Computed values

We ran r2SCANh on BaPb2Hf2S7 (space group Cmc21) and found that its calculated least direct gap is 2.00 eV, its density is 6.16 g/cm³ and its energy above competing phases is 37 meV/atom. We ran r2SCAN on the (100) surface of InZrF7 (space group P21/c) and found that its ionization energy is 10.53 eV. We ran r2SCAN+rVV10 on Hf₁₂CsTe₄Se₄ (space group P4mm) (spin polarization neglected) and found that its energy of formation is -0.87 eV/atom. We ran r2SCAN+rVV10 on a (111)-oriented surface of ZnTl₃Cl₅ (space group I4/mcm) and found that its surface energy is 0.29 J/m2.